First-principles data

## Y-Sc-Cu compound Y2ScCu3 (No. 123), neutral Y-site vacancy (V_Y), cell size N_atoms = 24
r2SCAN results
density of states within about 0.4 eV of the Fermi level: 0.742 states/eV per atom

## Hf3Si3N8 (No. 5), neutral Hf-site vacancy (V_Hf) (site 1 of 2), cell size N_atoms = 28
r2SCAN results
mean outward shift of the defect site's first shell of neighbours: -0.274 Å
largest shift of a host atom: 1.167 Å

## Nb-Mn compound NbMn2 (No. 194)
r2SCAN results
density of states within about 0.4 eV of the Fermi level: 1.339 states/eV per atom

## PtPdTe3S, Cu replacing Pt (Cu_Pt) in a sheet, 1 out of 4
LDA results
remark: doubtful
work function: 4.8 eV

## Nb-Ir-Rh compound Nb4Ir3Rh (No. 47), neutral B at an interstitial site (B_i), supercell size: 32 atoms, reference: pure elements
r2SCAN results
formation energy: 0.0 eV

## Ti-Ta-Mo compound Ti6Ta2Mo (No. 147), (0001) face, 11.2 Å thick
PBEsol results
distance between the film's outermost nuclei: 9.990 Å

## Mg-Sc-Cu-Ni compound MgSc5Cu3Ni3 (No. 44)
optPBE-vdW results
density of states within about 0.4 eV of the Fermi level: 0.679 states/eV per atom

## cesium sodium lithium bromide (Cs2Na2LiBr5) (No. 12)
r2SCAN results
electron effective mass: 0.37 electron masses

## Cr-Pt-Pd compound CrPtPd6 (No. 123), Ag replacing Pt (Ag_Pt), 1 out of 4
SevenNet-0 (machine-learned potential) results
substitution energy: -0.1 eV

## magnesium lanthanum copper silicide (MgLa2Cu4Si3) (No. 115), Ca replacing Mg (Ca_Mg), 1 out of 4
HSE06 results
substitution energy: 0.8 eV

## Cd5S4Te (100) (No. 119), 8.5 Å thick
HSE06 results
calculated band gap: 1.8 eV
experiment: CdS0.8Te0.2 (alloy, wurtzite, P63mc): optical gap 2.0 eV (film, direct allowed transition, optical transmission)

## Mg-Rh-In compound MgRh3In2 (No. 164), Pb replacing In (Pb_In), 1 out of 12
r2SCAN+rVV10+SOC results
substitution energy: 1.0 eV

## indium rhodium oxide (InRhO3) (No. 62), (100) face, 8.1 Å thick
HISS results
ionization energy: 6.7 eV

## W2MoSeS3Te2 (No. 8)
r2SCAN+D3(BJ) results
volume: 21 Å³ per atom

## europium rhodium germanide (EuRh2Ge2) (No. 139), (100) face, 6.2 Å thick
HSEsol results
magnetic moment: 1.4 μB per atom

## Hf8CN4 (R-3m), S substituting for N (site 2 of 2), 1 in 8
r2SCAN results
density of states within about 0.4 eV of the Fermi level: 0.427 states/eV per atom

## NiCu5Al4 (P3m1), In substituting for Al (site 2 of 4), 25% In
LDA results
remark: doubtful
net spin moment of the cell: 0.002 μB
largest spin moment on one atom: 0.003 μB

## Ni-Ga-Al compound Ni5Ga4Al (No. 123), (110) face, 4.1 Å thick
HSEsol results
work function: 4.9 eV

## Pt2Co2SiGe (No. 99)
LDA results
density of states within about 0.4 eV of the Fermi level: 0.903 states/eV per atom
largest spin moment on one atom: 0.000 μB
spin polarisation near the Fermi level: -16.03 %

## CdSnGePAs (P1)
PBEsol results
density of states within about 0.4 eV of the Fermi level: 0.130 states/eV per atom

## Ag-Rh-Ni-Pt compound AgRh3Ni3Pt2 (No. 8)
PET-OMat-S (machine-learned potential) results
shear modulus (Hill average): 72.15 GPa
Young's modulus (Hill average): 191.7 GPa
highest zone-centre vibration of the computed cell: 217.2 cm⁻¹
energy of mixing from AgRh3Pt5 and AgRh3Ni5 in the Fmm2 structure: -16.12 meV/atom
Poisson's ratio (Hill average): 0.328
longitudinal speed of sound in a polycrystal: 4.642 km/s

## Rb2TiCl4Br2 (I4/mmm)
MS-PBEl results
remark: doubtful
hole mass (harmonic mean over directions): 1.625 m_e

## gamma-Ti3O5 (No. 15), Si replacing Ti (Si_Ti) (site 1 of 2), 1 out of 12
PET-MAD-S 1.6 (machine-learned potential) results
substitution energy: 2.1 eV

## Pd-Al compound Pd6Al5 (No. 71)
PBEsol results
lowest optical phonon at the zone centre (negative if imaginary): 71.34 cm⁻¹